{"formula": "KBaSb", "sg": "F-43m", "xc": "HSE06", "electron effective mass [mₑ]": 0.23}
{"formula": "C14H9I", "sg": "Pnma", "xc": "vdW-DF3-opt1", "remark": "doubtful", "electron effective mass [mₑ]": 1.82}
{"formula": "Rb2SBr4", "sg": "I4/mmm", "case": "+3% shear strain between [100] and [001]", "xc": "r²SCAN", "remark": "doubtful", "electron effective mass [mₑ]": 0.72}
{"formula": "Na2ZnBr4", "sg": "Cmmm", "case": "(001) biaxial strain, ε = +2%", "xc": "r²SCAN", "electron effective mass [mₑ]": 0.41}
{"formula": "InGaAl4Se6", "sg": "Cm", "xc": "SCAN+rVV10", "remark": "doubtful", "electron effective mass [mₑ]": 0.34}
{"formula": "Sr2TeSe2", "sg": "I4/mmm", "xc": "r²SCAN", "electron effective mass [mₑ]": 0.31}
{"formula": "Mg2ZrPbO6", "sg": "R3", "xc": "r²SCAN", "electron effective mass [mₑ]": 0.59}
{"formula": "HgInN3O6", "sg": "R3", "xc": "PBEsol", "electron effective mass [mₑ]": 0.43}
{"formula": "NaLiZnTe2", "sg": "P3m1", "xc": "TASK", "electron effective mass [mₑ]": 0.19}
{"formula": "LuScO3", "sg": "R3m", "case": "keeping the GaScO3 lattice", "xc": "LAK", "electron effective mass [mₑ]": 0.79}
{"formula": "PtSeO4", "sg": "Cmcm", "case": "pressure: 7.5 GPa", "xc": "PBEsol", "electron effective mass [mₑ]": 0.54}
{"formula": "MgCd3S2Se2", "sg": "R3m", "xc": "r²SCAN", "electron effective mass [mₑ]": 0.15}
{"formula": "MgHg2SSe2", "sg": "Cmc2_1", "xc": "LDA", "electron effective mass [mₑ]": 0.06}
{"formula": "N-Nb2O5", "case": "(001) biaxial strain, ε = -1%", "experiment": "unstrained Nb2O5 (phase not stated): electron mass = 3 m_e (density-of-states)", "xc": "HISS", "electron effective mass [mₑ]": 0.69}
{"formula": "ordered GeS1.5Se0.5", "case": "sheet", "xc": "HSE06", "electron effective mass [mₑ]": 0.27}
{"formula": "CS2", "sg": "P42/mnm", "case": "at 2 GPa", "xc": "LDA+SOC", "electron effective mass [mₑ]": 0.79}
{"formula": "C5H12O4", "sg": "I-4", "case": "at 6 GPa", "xc": "MS-B86bl", "electron effective mass [mₑ]": 0.79}
{"formula": "C7H6FN3O4S2", "sg": "P1", "xc": "r2SCAN+D3(BJ)-ATM", "remark": "doubtful", "electron effective mass [mₑ]": 5.68}
{"formula": "ordered Si0.5Ge0.5", "sg": "P3m1", "xc": "PBEsol", "electron effective mass [mₑ]": 0.25}
{"formula": "Y2GaAlN4", "sg": "C2/m", "case": "uniaxially strained by +1% along [010]", "xc": "r²SCAN", "remark": "doubtful", "electron effective mass [mₑ]": 0.39}
{"formula": "C34H22S4", "sg": "C2/m", "xc": "HSE06+D3(BJ)", "remark": "doubtful: the cell may not be fully relaxed", "electron effective mass [mₑ]": 1.79}
{"formula": "anatase (TiO2)", "case": "[001], [100] shear strain component = +1.12%", "experiment": "unstrained TiO2 (anatase, I41/amd): electron mass = 1 m_e (single crystal)", "xc": "PBEsol", "electron effective mass [mₑ]": 0.57}
{"formula": "Al7PAs2Sb4", "sg": "R3m", "xc": "mTASK", "electron effective mass [mₑ]": 0.35}
{"formula": "C2H9N4Te4P", "sg": "Cc", "xc": "r2SCAN+D3(BJ)", "electron effective mass [mₑ]": 1.08}
{"formula": "KGaGeO4", "sg": "I-4", "case": "uniaxially strained by -3% along [110]", "xc": "PBEsol", "electron effective mass [mₑ]": 0.52}
{"formula": "α-Na2UO4", "case": "[010], [100] shear strain component = +1.5%", "xc": "HSE06", "remark": "doubtful", "electron effective mass [mₑ]": 7.06}
{"formula": "In2GaAl2Sb5", "sg": "I-4m2", "xc": "PBEsol", "remark": "doubtful: the gap is so narrow that the bands may be inverted", "electron effective mass [mₑ]": 0.02}
{"formula": "NbSeSH", "sg": "R3m", "case": "uniaxially strained by -3% along [11-20]", "xc": "TM", "remark": "doubtful", "electron effective mass [mₑ]": 0.66}
{"formula": "C6H8Br4Hg2N2", "sg": "P-1", "xc": "optB88-vdW", "electron effective mass [mₑ]": 1.62}
{"formula": "MgTl2CdF6", "sg": "P4/mmm", "case": "pressure: 12 GPa", "xc": "LDA", "electron effective mass [mₑ]": 0.42}
{"formula": "C34H20F4O2", "sg": "P-1", "case": "pressure: 6 GPa", "xc": "r2SCAN+D3(BJ)", "remark": "doubtful", "electron effective mass [mₑ]": 1.98}
{"formula": "YAB (YAl3B4O12)", "case": "pressure: 12 GPa", "xc": "PBEsol", "electron effective mass [mₑ]": 1.72}